Simulation summary

| Compound | Functional | Result |
|---|---|---|
| TiO2(100) (P4_2/mnm) grown on SnSe(100) (Pnma) | r²SCAN+rVV10 with HSE06 band edges | ΔEv (film relative to the substrate) -3.11 eV; ΔEc (film relative to the substrate) -0.713 eV |
| hexagonal BN(0001) grown on tetragonal Bi2O2Se(112) | r²SCAN+rVV10 with HSE06 band edges | ΔEv (film relative to the substrate) -1.42 eV; ΔEc (film relative to the substrate) 3.15 eV |
| hexagonal BN(0001) grown on hexagonal MoSe2(0001) | r²SCAN+rVV10 with HSE06 band edges | ΔEv (film relative to the substrate) -1.44 eV; ΔEc (film relative to the substrate) 2.68 eV |
| Fm-3m Li2Te(111) on P63mc CdS(10-10) | r²SCAN+rVV10 with HSE06 band edges | ΔEv (film relative to the substrate) 0.255 eV; ΔEc (film relative to the substrate) 0.983 eV |
| F-43m GaSb(110) on P63/m Ba4Ta2O9(10-10) | r²SCAN+rVV10 with HSE06 band edges | ΔEv (film relative to the substrate) 2.53 eV; ΔEc (film relative to the substrate) -2.46 eV |
| tetragonal LiOH(001) grown on orthorhombic inverse perovskite Sr3SiO(010) | r²SCAN+rVV10 with HSE06 band edges | ΔEv (film relative to the substrate) -5.37 eV; ΔEc (film relative to the substrate) 0.130 eV |
| cubic CuBr(100) grown on B3 BeTe(100), lattice match 2 | r²SCAN+rVV10 with HSE06 band edges | ΔEv (film relative to the substrate) -0.141 eV; ΔEc (film relative to the substrate) -0.338 eV |
| P-3m1 MgCl2(0001) on Cmcm MgTi2O5(001) | r²SCAN+rVV10 with HSE06 band edges | ΔEv (film relative to the substrate) -1.08 eV; ΔEc (film relative to the substrate) 1.48 eV |
| cubic CaTe(100) grown on monoclinic Al2O3(100) | r²SCAN+rVV10 with HSE06 band edges | ΔEv (film relative to the substrate) 3.56 eV; ΔEc (film relative to the substrate) -1.06 eV |
| cubic KCl(100) grown on hexagonal CaAgAs(10-10) | r²SCAN+rVV10 with HSE06 band edges | ΔEv (film relative to the substrate) -5.45 eV |
| cubic LiCl(100) grown on tetragonal SrO2(001), lattice match 2 | r²SCAN+rVV10 with HSE06 band edges | ΔEv (film relative to the substrate) -1.47 eV; ΔEc (film relative to the substrate) 1.72 eV |
| Pnma ScAlO3(110) on R-3m Th3N4(0001) | r²SCAN+rVV10 with HSE06 band edges | ΔEv (film relative to the substrate) -2.79 eV; ΔEc (film relative to the substrate) 1.51 eV |